crystal	case	theory	remark	¹⁷O NMR quadrupolar coupling parameter C_Q [MHz]	electric field gradient asymmetry parameter
low-density a-InGaZnO4 model with ρ = 5.53 g·cm⁻³	O atom (bonded to 3 In at 2.04 to 2.19 Å), defect-free quenched configuration #3	DFT-r2SCAN	such values missed their lab check; a learned potential made the glass	4.94	0.89